crystal & space group & system & method & result \\
\hline
LuSb2O4Cl & P4/mmm & - & MACE-MPA-0 (machine-learned potential) & volume 15.2 Å^3/atom \\
Ba3Mg3SbAs2H3 & R3 & - & DFT (PBEsol) & hole effective mass (harmonic mean over directions) 0.447 m_e; VRH shear modulus G 27.12 GPa; VRH-averaged elastic modulus E 65.97 GPa; frequency of the highest optical mode at Γ in the computed cell 917.6 cm⁻¹; energy relative to the composition-weighted average of BaMgAsH and BaMgSbH in their P3m1 forms 3.819 meV atom⁻¹; ν_VRH 0.216 \\
Ge5Si3C6 & Cm & - & DFT (PBEsol) & shear sound speed (polycrystalline) 4.369 km s⁻¹; Θ_D (elastic) 619.0 K \\
Al4Ag4S5O3 & P1 & - & MACE-MPA-0 (machine-learned potential) & VRH shear modulus G 17.52 GPa; VRH-averaged elastic modulus E 46.91 GPa; frequency of the highest optical mode at Γ in the computed cell 825.7 cm⁻¹; energy relative to the composition-weighted average of AgAlO2 and AgAlS2 in their Pna21 forms 22.69 meV atom⁻¹; ν_VRH 0.339; polycrystalline longitudinal elastic wave velocity v_l 4.174 km s⁻¹ \\
Co2NbW6Ta3 & Immm & - & PET-OMat-S (machine-learned potential) & wavenumber of the lowest-lying optical phonon at the Brillouin zone centre (negative if imaginary) 97.05 cm⁻¹ \\
Rb & Fddd & - & WC & electronic density of states near the Fermi level (within about 0.2 eV) 0.896 states/eV per atom; ⟨v_F⟩ 6.257 10⁵ m/s \\
AgK3O2 & Ibam & - & DFT (PBEsol) & calculated electronic band gap 1.87 eV \\
Cu2SiSTeSe & P21 & - & r2SCAN meta-GGA & volume 21.1 Å^3/atom \\
CdCN2 & P21/c & on the lattice of HgCN2 & rVV10 & mean nearest-neighbor separation 1.523 Å; Cd-site bond length averaged over the 2 nearest neighbours 2.393 Å \\
InTeS & Cmcm & pressure: 3 GPa & PET-OMAD-S (machine-learned potential) & wavenumber of the lowest-lying optical phonon at the Brillouin zone centre (negative if imaginary) 38.27 cm⁻¹ \\
AlB2N3 & P3m1 & (11-20) biaxial strain, ε_∥ = +2%, ε_⊥ = 0 & PBE0 & calculated electronic band gap 5.02 eV \\
WRu3In2 & P4/mmm & - & HSE06 hybrid DFT & volume 15.8 Å^3/atom \\
Bi2Se2IBr & Pm & +2.4% uniaxial strain along [001], other dimensions held & DD-r²SCANH & calculated minimum direct band gap 2.567 eV \\
Cd5S3Se2 & I-4m2 & +2% strain applied along the [001] axis & MVS & calculated minimum direct band gap 1.900 eV \\
Mg2SeTe & I-42d & (100) biaxial strain, ε = -1.5% & r2SCAN meta-GGA & unit-cell parameter c 12.17 Å; mass density 3.604 g/cm3; mean nearest-neighbor separation 2.627 Å; d_min(Se–first shell) 2.577 Å; maximum first-shell Se–neighbour separation r_max 2.580 Å; relative change in the (100) interplanar spacing 1.966 % \\
PtLaBN & P4/nmm & - & DFT (PBEsol) & C33 362.4 GPa; C44 75.78 GPa; ν_VRH 0.296; polycrystalline longitudinal elastic wave velocity v_l 5.346 km s⁻¹; shear sound speed (polycrystalline) 2.877 km s⁻¹; Θ_D (elastic) 395.6 K \\